Simulation summary

Al2O3, struck Al lattice atom, corundum structure, PKA coordinated by 6 O, 190-atom supercell at 0 K, recoil direction [1 -0.1 -0.9 0.02], 42° from the direction to a bonded neighbor, impact parameter 0.5 Å with the Al atom 2.8 Å ahead by r2SCAN molecular dynamics → greatest kinetic energy of any other atom (after a recoil of 11.9 eV) 1.9 eV, greatest kinetic energy of any other atom (after a recoil of 17.2 eV) 3.4 eV, greatest kinetic energy of any other atom (after a recoil of 20.6 eV) 4.5 eV, greatest kinetic energy of any other atom (after a recoil of 24.8 eV) 6.1 eV, greatest kinetic energy of any other atom (after a recoil of 29.7 eV) 8.2 eV, greatest kinetic energy of any other atom (after a recoil of 35.7 eV) 11.1 eV
monoclinic InGaZnO4 [P2/m], Zn–Zn defect pair (Zn_Ga–Zn_Ga), Ga and Zn ordered in rows, charge +1, spin 3/2, about Cs symmetry, nucleus: O with 2 Ga at 1.91 to 2.15 Å and 2 Zn at 1.98 to 2.01 Å, 4.32 Å from the atom with the most spin, mean of 2 alike by r2SCAN on HSE06 geometries (remark: the sign means little, as η is near 1) → quadrupole coupling eQVzz/h of ¹⁷O -2.35 MHz
ligand dissociation step Al(CH3CH(CH2)CH3)I_ads → AlI_ads + CH3CH(CH2)CH3_ads on the Al-terminated Al3Ta(110) slab by r2SCAN+rVV10//rev-vdW-DF2 (remark: the same calculation in rev-vdW-DF2 missed its lab check; the top lies below the separated reactants or products) → activation barrier from the adsorbed reactant 0.72 eV
4H-SiC [P63mc], Fe incorporated on the Si sublattice (Fe_Si), lowest formation energy configuration for each q by r2SCAN (remark: the spin is unsure; not checked against measurements) → relaxation volume (charge +1, Fermi level at the valence band top) 1.7 Å³, relaxation volume (charge +1, Fermi level at the conduction band bottom) 2.0 Å³, slope of the formation energy with tensile biaxial strain in the (001) plane (charge +1, Fermi level at the valence band top) -11 meV/%, slope of the formation energy with tensile strain under uniaxial stress along [100] (charge +1, Fermi level at the valence band top) -4 meV/%
gas-phase dissociative electron attachment e⁻ + Ru(allyl)Br(CO)3 → RuBr(CO)3 + allyl⁻ by PBE0-D3(BJ)//ωB97X-D3(BJ) (remark: not checked against measurements) → thermochemical threshold energy at 0 K 2.07 eV
m-ZrO2(-111) hydroxylated with 4.5 bridging OH nm⁻², reaction C6H11* + H2O → C6H12O + H* at a full inhibitor layer of 3-hexyne (bound by hexyne + H* → C6H11*; 3.0 per nm²), cell footprint 1.33 nm², gas pressure set to 10 Pa by transition-state theory on HSE06-D3(BJ)//r2SCAN+rVV10 (remark: r2SCAN+rVV10 missed its lab check on layers' densities and losses; a higher saddle may lie on the way; with estimated vibrations) → log10 of the net rate per site in s⁻¹, ignoring competing reactions (150 °C) -20.2, log10 of the net rate per site in s⁻¹, ignoring competing reactions (250 °C) -15.5, log10 of the net rate per site in s⁻¹, ignoring competing reactions (350 °C) -12.9, log10 of the net rate per site in s⁻¹, ignoring competing reactions (450 °C) -11.0
gaseous Pd(guan)2, guan: N,N'-diisopropyl-2-dimethylamidoguanidinato by PBE0-D3(BJ) → dipole moment 0.63 D, HOMO energy -5.33 eV, calculated HOMO-LUMO gap 4.99 eV, zero-point energy 1525.3 kJ/mol, standard entropy at 298 K 818 J/(mol K), harmonic wavenumber of the strongest infrared band 1548 cm-1
gas-phase dissociative electron attachment e⁻ + Y(iPr-fmd) → Y + iPr-fmd⁻, iPr-fmd: N,N'-diisopropylformamidinato by ωB97M-V//ωB97X-D3(BJ) (remark: not checked against measurements; an atom's spin-orbit lowering may be too small) → thermochemical threshold energy at 0 K 2.61 eV